{"formula": "Lu₂Mg₂Ru", "sg": "I4/mmm", "xc": "PBEsol with the coupling to phonons", "electronic heat capacity coefficient γel [mJ/(mol K²)]": 6.88}
{"formula": "Ti₂Nb₂CuGe", "sg": "F222", "xc": "PBEsol with the coupling to phonons", "electronic heat capacity coefficient γel [mJ/(mol K²)]": 24.43}
{"formula": "Zr2Te", "sg": "P4/nmm", "xc": "PBEsol with the coupling to phonons", "electronic heat capacity coefficient γel [mJ/(mol K²)]": 2.29}
{"formula": "LiTc₃Pd₂", "sg": "P6̄m2", "xc": "PBEsol with the coupling to phonons", "electronic heat capacity coefficient γel [mJ/(mol K²)]": 24.72}
{"formula": "HfPb₂", "sg": "P6₂22", "xc": "PBEsol with the coupling to phonons", "electronic heat capacity coefficient γel [mJ/(mol K²)]": 4.85}
{"formula": "TiMoTc₂", "sg": "Fm3̄m", "xc": "PBEsol with the coupling to phonons", "electronic heat capacity coefficient γel [mJ/(mol K²)]": 4.13}
{"formula": "Li₃Pb", "sg": "Fm3̄m", "xc": "PBEsol with the coupling to phonons", "electronic heat capacity coefficient γel [mJ/(mol K²)]": 4.42}
{"formula": "Lu₂IrPt", "sg": "Fm3̄m", "xc": "PBEsol with the coupling to phonons", "electronic heat capacity coefficient γel [mJ/(mol K²)]": 5.60}
{"formula": "Ra3Sr", "sg": "Pm-3m", "xc": "PBEsol with the coupling to phonons", "electronic heat capacity coefficient γel [mJ/(mol K²)]": 19.91}
{"formula": "SrLa₅Cd₂", "sg": "P4/mmm", "xc": "PBEsol with the coupling to phonons", "electronic heat capacity coefficient γel [mJ/(mol K²)]": 53.41}
{"formula": "CuSb₃", "sg": "R3̄m", "xc": "PBEsol with the coupling to phonons", "electronic heat capacity coefficient γel [mJ/(mol K²)]": 7.76}
{"formula": "Th₂TlSb", "sg": "R3̄m", "xc": "PBEsol with the coupling to phonons", "electronic heat capacity coefficient γel [mJ/(mol K²)]": 3.56}
{"formula": "Li₂RhH₃", "sg": "Immm", "xc": "PBEsol with the coupling to phonons", "electronic heat capacity coefficient γel [mJ/(mol K²)]": 2.58}
{"formula": "MoCoP2", "sg": "P63/mmc", "xc": "PBEsol with the coupling to phonons", "electronic heat capacity coefficient γel [mJ/(mol K²)]": 6.52}
{"formula": "HfBi2", "sg": "I4/mcm", "xc": "PBEsol with the coupling to phonons", "electronic heat capacity coefficient γel [mJ/(mol K²)]": 2.52}
{"formula": "CaSn", "sg": "Cmcm", "xc": "PBEsol with the coupling to phonons", "electronic heat capacity coefficient γel [mJ/(mol K²)]": 3.81}
{"formula": "ZrNb₇", "sg": "R3̄m", "xc": "PBEsol with the coupling to phonons", "electronic heat capacity coefficient γel [mJ/(mol K²)]": 68.31}
{"formula": "TlPb₃Se₄", "sg": "Pm3̄m", "xc": "PBEsol with the coupling to phonons", "electronic heat capacity coefficient γel [mJ/(mol K²)]": 13.38}
{"formula": "Y₂B₃C₅", "sg": "Amm2", "xc": "PBEsol with the coupling to phonons", "electronic heat capacity coefficient γel [mJ/(mol K²)]": 6.45}
{"formula": "NaCaAu₂P₂", "sg": "P3̄m1", "xc": "PBEsol with the coupling to phonons", "electronic heat capacity coefficient γel [mJ/(mol K²)]": 3.01}
{"formula": "RaNbO₃", "sg": "R3̄m", "xc": "PBEsol with the coupling to phonons", "electronic heat capacity coefficient γel [mJ/(mol K²)]": 3.02}
{"formula": "CaPt₃P", "sg": "P4mm", "xc": "PBEsol with the coupling to phonons", "electronic heat capacity coefficient γel [mJ/(mol K²)]": 10.31}
{"formula": "SrLa4Cd2", "sg": "I4/mmm", "xc": "PBEsol with the coupling to phonons", "electronic heat capacity coefficient γel [mJ/(mol K²)]": 36.73}
{"formula": "ScMgRu₂", "sg": "Fm3̄m", "xc": "PBEsol with the coupling to phonons", "electronic heat capacity coefficient γel [mJ/(mol K²)]": 13.26}